DFT results

## LaVNiP₂ [I4̄m2]
GGA-PBEsol results
magnetization M: 0.25 Bohr magnetons per atom

## Ba₁₅ZrCa₈Au₈ [I4mm]
r²SCAN results
a-axis length: 11.00 Å
unit-cell parameter c: 21.35 Å